Simulation summary

Formula	Symmetry	System	expt.	Method	Remark	Result
monoclinic Zn2GeSiN4	Pc	neutral Zn vacancy (site 1 of 2), 32-site supercell	-	PBE	-	net spin magnetic moment per cell 2 μB; max. atomic spin moment m_s 0.282 μB
bcc Fe(001) surface	Im-3m	4.2 Å thick layer	work function 4.4 eV ((001) face, approximate value)	PBE	-	E_vac − E_F 3.8 eV
SrCaBr4	R-3m	-	-	MACE-MPA-0 (machine-learned potential)	-	average volume per atom 32 Å³/atom
triclinic Hf2NbWO8	P1	-	-	MS2	doubtful: the average over energy may be far from the value at the Fermi level itself, and can even change the other way	density of states N(E) averaged over approximately E_F ± 0.4 eV 0.366 states/eV per atom
trigonal GaB2As3	P3m1	substitutional C impurity at the B site (site 1 of 2), 1 out of 8	-	SCAN	doubtful: it includes the strain energy of another functional's geometry	substitution energy 2.9 eV
rhombohedral Mn3BiO8	R-3m	substitutional F impurity at the O site (next to 3 Mn), 1 out of 16	-	PBE	-	length of lattice vector a 5.758 Å; cell parameter along the c axis 16.88 Å; ⟨d⟩ from the doped site to its 3 NNs 2.063 Å
hexagonal TaWS4	P-6m2	substitutional Cl impurity at the S site (next to 3 W), 1 out of 16	-	PBE+D3(BJ)	-	length of lattice vector a 3.224 Å; cell parameter along the c axis 11.90 Å; ⟨d⟩ from the doped site to its 3 NNs 2.485 Å; atomic volume change ΔΩ/Ω_0 -1.329 %
tetragonal TiTaAl6	P4/mmm	substitutional Sn impurity at the Al site (next to 8 Al and 4 Ta), 1 out of 24	-	PBE	-	density of states N(E) averaged over approximately E_F ± 0.4 eV 0.299 states/eV per atom
rhombohedral LuY(10-10) surface	R-3m	6.0 Å thick layer	-	PBEsol	-	average nearest-neighbour interatomic distance 3.238 Å; separation of the film's two opposite outermost atomic planes 5.824 Å; minimum distance between any two atoms 3.140 Å
4H-ZnS	-	neutral S vacancy (site 2 of 2), 32-site supercell	-	PBEsol	-	average nearest-neighbor outward relaxation at the defect site -0.173 Å; largest host-atom relaxation distance 0.624 Å
rhombohedral Ti2CN(11-20) surface	R-3m	7.5 Å thick layer	-	PBEsol	-	average nearest-neighbour interatomic distance 2.042 Å; separation of the film's two opposite outermost atomic planes 6.064 Å; minimum distance between any two atoms 1.981 Å
Ti4Co4SbAs3	P-43m	-	-	PBEsol	-	B_0 172 GPa
trigonal Hf2S2SeTe	P3m1	neutral interstitial Li, 24-site supercell	-	LDA	-	density of states N(E) averaged over approximately E_F ± 0.4 eV 0.299 states/eV per atom
tetragonal Si2CGe	P-4m2	substitutional B impurity at the C site, dopant: B, 25%	-	PBEsol	-	density of states N(E) averaged over approximately E_F ± 0.4 eV 0.231 states/eV per atom
rhombohedral Bi3SbI12	R3	-	-	PBE+D3(BJ)	-	average volume per atom 42 Å³/atom
MgLiSn	F-43m	(110) surface, 6.7 Å film	-	SevenNet-0 (machine-learned potential)	-	E_surf 0.4 J/m^2
rhombohedral CoAuSi4	R-3m	-	-	PET-OMat-S (machine-learned potential)	-	lowest zone-center optical phonon frequency (negative if imaginary) 41.97 cm⁻¹
monoclinic GeSnO4(001) surface	P2_1/c	10.3 Å thick layer	-	r2SCAN	-	E_surf 1.6 J/m^2
full-Heusler VMn2Si(110) surface	-	4.0 Å thick layer	-	CHGNet 0.3.0 (machine-learned potential)	-	E_surf 1.5 J/m^2
Si3Ge	P-4m2	-	-	SevenNet-l3i5 (machine-learned potential)	-	average volume per atom 21 Å³/atom
Sn2SSe3	-	2D slab	-	TPSS	doubtful	ionization potential (IP) 6.3 eV
RuCuAl4	P4/mmm	neutral Cu-on-Ru antisite, 24-atom cell	-	PBEsol	-	density of states N(E) averaged over approximately E_F ± 0.4 eV 0.362 states/eV per atom
cubic TlCl(001) surface	Fm-3m	9.8 Å thick layer	-	PBEsol	doubtful: it includes the strain energy of another functional's geometry	E_surf 0.1 J/m^2
CuPt-ordered InAlP2	-	substitutional Ge impurity at the In site, 1 out of 7	Al0.5In0.5P (alloy, F-43m): smallest direct gap 2.61 eV (film, 6e+17 carriers per cm³, p-type cladding layer in laser structure, photoreflectance)	PBE	-	calculated largest gap near E_F 1.142 eV; calculated energy separation between the highest filled and lowest empty states 0.000 eV